DFT results

formula	symmetry	case	method	result	experiment
monoclinic Y2O3	-	without spin polarization	r²SCAN	ΔEf -3.8 eV per atom	Y2O3 (Ia-3): formation enthalpy = -1907 kJ/mol (298 K)
MoSnMg2Se6	#1	-	r2SCAN+rVV10	average volume per atom 24 Å^3/atom	-
As7Te7Cl6F	#146	-	r2SCAN+rVV10	computed E_gap 1.4 eV	-
SbO5As	#15	without spin polarization	r2SCAN+rVV10	calculated density 4.97 g/cm^3; energy of cohesion 4.30 eV per atom	-